niobium arsenide (I41md, #109), free-standing (001) nanofilm (thickness 0.59 nm), 4 atomic layers thick, inequivalent surfaces, Nb-terminated top covered by an ordered nitrogen overlayer at 8.3 atoms nm⁻², T = 300 K, current ∥ the more conductive in-plane ⟨100⟩ axis
functional: PBEsol on rescaled r²SCAN geometries
remark: not checked against measurements
width-normalized ballistic conductance: 6.00 G₀/nm
specific ballistic conductance G_b/A: 0.796 ×10¹⁵ S/m²
Sharvin conductance per unit area relative to the bulk value: 14.7
(σ/τ)/(σ/τ)_bulk at equal constant τ: 10.7
ballistic conductance normalized to the clean-film value in the same crystallographic direction: 1.27

otherwise H-covered Si(001)-2×1, reaction SiH2CH3* + H* → SiH2* + CH4(g) (elimination from an adsorbed fragment; the group's CH3 leaves with the other site's H) at the two atoms of one dimer (Si-SiH2CH3 and Si-H), 2.36 nm² cell
functional: HSE06-D3(BJ)//r²SCAN+rVV10
remark: not checked against measurements; may be too high, as the path was followed without spin; the path's product lies well above the lowest
E_b,rev referenced to the adsorbed products: 0.65 eV

α-cristobalite SiO2(101) with 4.9 single silanols per nm², C atom (in C7H11NZr; bonded to H, 2 C and Zr; one of 5 alike) of the adsorbed product of the step O-Zr(C5H5)(NMe2)2* + H → O-Zr(C5H5)(NMe2)* + HNMe2 (earlier: ZrCp(NMe2)3 binds at O-H and loses NMe2 as HNMe2), coverage 0.61 per nm²
functional: HSE06 ΔSCF on r²SCAN+rVV10 geometries
remark: not checked against measurements; the product may have lower forms
core-level C 1s binding-energy shift (relative to C bonded to H, 2 C and Zr in gaseous ZrCp(NMe2)3): -0.14 eV

CoCl2 (10-14) with one CoCl2 unit added, added Co atom (originally bonded to 4 Cl) carrying 1 CO, 1.49 nm² supercell
functional: r²SCAN+rVV10
net Bader charge on the Co atom: 1.16 e
total ligand charge from Bader analysis: -0.06 e
Co atom outward displacement: 0.64 Å
length of the shortest bond between Co and a surface atom: 2.20 Å
number of surface atoms still bonded to the Co atom: 3

gaseous YCl2(NHMe), name: dichloro(methylamido)yttrium
functional: binary-encounter-Bethe (BEB) theory on Hartree-Fock orbitals with an ωB97M-V threshold
remark: not checked against measurements; Hartree-Fock's electronic state may differ from DFT's
k_ion (Maxwellian electrons, k_BT = 2 eV): 4e-16 m³/s
k_ion (Maxwellian electrons, k_BT = 3 eV): 3.3e-15 m³/s
k_ion (Maxwellian electrons, k_BT = 5 eV): 2.2e-14 m³/s
k_ion (Maxwellian electrons, k_BT = 10 eV): 1.1e-13 m³/s

wurtzite AlN (P63mc), Au on Al's site, charge +1, 3 unpaired electrons, no free-carrier scattering, 1e20 defects/cm³
functional: HSE06 (partly with r²SCAN force constants) + T-matrix and Boltzmann transport
remark: the same calculation in r2SCAN missed its lab check on dopants that give free carriers; leaves out scattering by the defect's spin or reorientation; from a small supercell, whose images affect the defect strongly
mean phonon-defect scattering rate at 2 THz (mass perturbation only): 9.3 ns⁻¹
mean phonon-defect scattering rate at 3 THz (mass perturbation only): 200 ns⁻¹
mean phonon-defect scattering rate at 4 THz (mass perturbation only): 490 ns⁻¹
mean phonon-defect scattering rate at 6 THz (mass perturbation only): 82 ns⁻¹
mean phonon-defect scattering rate at 8 THz (mass perturbation only): 57 ns⁻¹
mean phonon-defect scattering rate at 12 THz (mass perturbation only): 77 ns⁻¹

a free-standing (100) film of 6 cation layers cut from polar orthorhombic (Pca21) ZrO2, polar axis c, 1×2 cell, bare, doped with 2 Al for Zr and 1 O vacancy per 51 Å² cell, dopants in the second cation layer
functional: r²SCAN+rVV10
remark: not checked against measurements; the doped film is only metastable
energy to dissolve Al from α-alumina, with the displaced host cations forming monoclinic ZrO2: 0.837 eV per Al
ΔE_vac(doped) − ΔE_vac(undoped) with ΔE_vac taken as dopant-side face minus far face: -0.11 eV

wurtzite gallium nitride (P63mc, #186), F(i)–Mg(Ga), charge state -2
functional: r2SCAN
remark: such values missed their lab check, which had only other elements
Ga 2p core-electron binding energy shift ΔCEBE referenced to defect-free bulk (initial-state model, mean of 2 atoms at a distance of 2.4 Å from the defect centre): -1.12 eV
Ga 2p core-electron binding energy shift ΔCEBE referenced to defect-free bulk (initial-state model, mean of 2 atoms at a distance of 2.7 Å from the defect centre): -0.84 eV
initial-state Ga 2p core-level binding energy shift relative to the pristine crystal for an atom 3.4 Å from the defect center: -0.93 eV
initial-state Ga 2p core-level binding energy shift relative to the pristine crystal for an atom 3.5 Å from the defect center: -0.65 eV
initial-state Ga 2p core-level binding energy shift relative to the pristine crystal for an atom 4.0 Å from the defect center: -0.73 eV

an isolated pair of neutral Nb and I atoms, lowest electronic state found, relative to the separate atoms
functional: scalar-relativistic ωB97M-V
remark: not checked against measurements
interaction energy at a separation of 2.4 Å: -2.888 eV

gas-phase reaction CH2I2 → CHI2 + H
functional: PBE0-D3(BJ)
C-H bond distance to the departing ligand in the reactant complex: 1.083 Å
total Mayer-Wiberg bond order to the leaving ligand: 0.93
relaxed force constant of the bond that breaks: 557 N/m
QTAIM charge of the leaving ligand in the reactant: 0.09 e
bond snapping energy (electronic, unrelaxed fragments): 438 kJ/mol

β-Si3N4(0001) surface with 6.0 NH2/nm² and 6.0 NH/nm², reaction N-SiH2(NEt2)* + H → N-SiH2(NEtCHMe)* + H2 (hydrogen abstraction by a radical; following N-H* + SiH2(NEt2)2 → N-SiH2(NEt2)* + HNEt2; the grafted Si is bonded to one NH of the surface), 1.50 nm² supercell
functional: ωB97M-V//r²SCAN+rVV10 with a CCSD(T) cluster correction
remark: not checked against measurements; no saddle was found
maximum uphill energy along the full pathway through desorption, from any state to any later one: 0.20 eV

gas-phase reaction GaH3 → GaH2 + H
functional: PBE0-D3(BJ)
remark: not checked against measurements
DH_298 (bond dissociation enthalpy): 323.8 kJ/mol
ΔrS(298 K, 1 bar): 121 J/(mol K)

monoclinic hafnium oxide, H(i)–Sr(Hf), total spin moment of 0 μB in the +1 charge state and 1 μB in the 0 charge state
functional: HSE06
remark: one charge is never the lowest (negative U); such values missed their lab check
effective vibrational quantum ħΩ at charge +1 along the generalized coordinate Q between charge states +1 and 0: 41 meV
reorganization energy in charge state 0, from the optimized geometry of charge state +1: 4.29 eV
Huang–Rhys factor in charge state 0, starting from the geometry of charge state +1: 140
effective vibrational quantum ħΩ at charge 0 along the generalized coordinate Q between charge states +1 and 0: 29 meV

OH/H-terminated Si0.5Ge0.5(100) (OH on Si and H on Ge of each dimer, alternating sides along the row), surface O atom (bonded to 2 H; accepting an H bond from O, donating an H bond to O; 0.4 Å above the adsorbate-free surface's top heavy atom) beside reacted H2O2 (split into O (on Si), OH (on Si) and H2O (with OH from the slab, with no bond to the surface)), adsorbate coverage of 0.82 per nm²
functional: PBEsol ΔSCF on r²SCAN+rVV10 geometries
remark: one random arrangement of the alloy; other products may be lower
O 1s core ionization energy (relative to the vacuum level of the surface with no adsorbate, calibrated using one experimental peak): 537.51 eV

process HCl + Si(OH)3(OGe(OH)3) → Si(OH)4 + GeCl(OH)3 in the aqueous phase, in pure water, 1 M undissociated molecules, continuum solvation only
functional: LC-ωPBE-D3(BJ)/SMD//B3LYP-D4
remark: checked against only a few measurements
reaction Gibbs energy Δ_rG at 25 °C: -28.2 kJ/mol

amorphous Ru37Ta37N26 with one Ta atom replaced by Si, averaged over sites
functional: r2SCAN
remark: not checked against measurements; a learned potential made the glass; some hops differ from the host atom's; only 2 sites gave a value; sites were chosen for an easy hop of the host's atom
attractive interaction energy with a neighbouring Ta vacancy (negative if repulsive): 0.41 eV
relative activation energy for vacancy hopping vs Ta (barrier difference less binding): -1.15 eV